Computed values

formula; space group; system; theory; result
BaRhSi; P213; -3% biaxial strain parallel to (110); rMS-RPBEl; density of states N(E) averaged over approximately EF ± 0.4 eV 0.653 states/eV per atom
Sc3Ru2Zn4; C2/m; -; DFT-HSE06; average volume per atom 16.8 Å³/atom
antimony oxybromide; P4/nmm; +4.5% biaxial strain parallel to (001); r²SCAN+rVV10; average volume per atom 20.4 Å³/atom
YScTi2V2Ir4; C222; (001) biaxial strain, ε∥ = -4.5%, ε⊥ = 0; HISS; calculated energy gap 0.00 eV
AgFeIr2; Fm-3m; -; PET-OMat-S (machine-learned potential); frequency of the lowest Γ-point optical mode (negative values denote imaginary frequencies) 116.2 cm⁻¹
CoPd2; Immm; +0.75% biaxial strain parallel to (001); DFT-PBEsol; "orbital magnetic moment of the most magnetic element 0.101 μ_B; energy relative to the unstrained structure 1.531 meV atom⁻¹; ⟨σ∥⟩ (tension positive) 2.453 GPa"
Zr3Au3Zn3Al2Ga; P-1; -; DFT-r2SCAN; density of states N(E) averaged over approximately EF ± 0.4 eV 0.468 states/eV per atom
face-centered cubic aluminum; -; +1.12% shear deformation between [001] and [110]; DFT (LDA); "density of states N(E) averaged over approximately EF ± 0.2 eV 0.370 states/eV per atom; Fermi-surface average of vF 15.08 10⁵ m/s; energy relative to the unstrained structure 0.291 meV atom⁻¹; shear stress component 0.525 GPa"